First-principles data

Compound  Space group  Case  Method  Remark  Migration barrier within the (001) plane [eV]  Upper-bound activation energy for migration in three dimensions [eV]  E_saddle,max (solute hops) − E_min (solute–vacancy pair) [eV]
VN  P-6m2  Cu migration by the vacancy mechanism, on N's site, paired with a vacancy of N  RPBE on r2SCAN geometries  not checked against measurements; an upper bound; activation energies built on it missed their lab check  2.51  3.82  0.10